r²SCAN on HSE06 geometries run on InGaZnO4 (space group P2/m), (Sn_In + V_In) complex, Ga and Zn ordered in rows, charge -1, spin 1/2, on the In site with 6 O at a mean 2.19 Å and the In site with 6 O at a mean 2.19 Å, about C1 symmetry, nucleus: In with 6 O at 2.09 to 2.27 Å, 2.23 Å from the atom with the most spin (remark: the isotropic part lacks core polarization) finished: indium-115 isotropic HFC constant = -78.5 MHz, anisotropic ¹¹⁵In hyperfine interaction constant b (A∥ = a + 2b) = -2.41 MHz